r²SCAN run on Cs3MoO3H3 [R3] finished: average volume per atom = 20.5 A^3/atom
MACE-MPA-0 (machine-learned potential) run on Cr4FeAl5 [P4/mmm] finished: formation enthalpy = -0.06 eV/atom